[DFT-r2SCAN] SnAu2Th (space group No. 225): formation energy per atom = -0.7 eV per atom
[r2SCAN+rVV10] InGa2P3 (space group I-4m2): mass per unit volume = 4.41 g/cm3, E_hull (compound itself excluded from the hull) = 24 meV atom⁻¹, cohesive energy Ec = 3.66 eV per atom
[G0W0@HSE06] ordered Cs0.5Rb0.5Bi (space group No. 19), start: HSE06: lowest direct QP gap from one-shot GW starting from HSE06 = 1.01 eV, G0W0 offset of the lowest direct gap above the band gap (HSE06 starting point) = 0.00 eV
[DFT-r2SCAN] ScZrCu2 (space group Fm-3m): total magnetic moment per atom = 0.0 μB per atom